Calculated properties

compound; space group; case; method; remark; result
Ba₂SiGeTe₆; P1̄; P1̄-type order, 0% pairs of dissimilar atoms; DFT (PBEsol); -; mean atomic volume 35 Å³/atom
Pt₇Pb; Fm3̄m; -1% biaxial strain parallel to (110); EAM (force field); -; mean atomic volume 17 Å³/atom
InGa3P2As2; Cm; -; r2SCAN meta-GGA; -; mean atomic volume 23 Å³/atom
Mg₂MnAs₂O₈; P1̄; -; r2SCAN meta-GGA; doubtful; conduction-band effective mass 0.43 m_e
Sr2Ca3Ir2; C2/m; -; mBEEF; -; mean atomic volume 30 Å³/atom
Cu3AsS4; P-43m; -2.4% biaxial strain in the (001) plane, other dimensions held; HSE06 hybrid DFT; -; D(E) averaged from about 0.2 eV below to about 0.2 eV above E_F 0.083 states/eV per atom
Ag₂FeCuBi₂O₈; P4̄; -; PET-OMat-S (machine-learned potential); without LO-TO splitting; highest-frequency Γ mode without LO–TO splitting 584 cm⁻¹
In₃Ga₂P₂As₃; Cm; -; MACE-MPA-0 (machine-learned potential); -; θ_D from the mean sound velocity 266.7 K
C₄H₈N₁₀O₈; P1̄; -3% biaxial strain parallel to (001); r2SCAN+D3(BJ); -; "maximum first-shell H–neighbour separation r_max 1.031 Å; strain along the (001) plane normal 3.816 %"
Ca₂In; I4/mmm; -; optB88-vdW; doubtful: it includes the strain energy of another functional's geometry; formation energy per atom -0.4 eV/atom
KGaS2; C2; -; PET-MAD-S 1.6 (machine-learned potential); -; lowest zone-centre optic mode frequency (negative when imaginary) 40.21 cm⁻¹
TlTaF6; R-3; -; DFT-LDA; doubtful: it includes the strain energy of another functional's geometry; formation energy per atom -3.1 eV/atom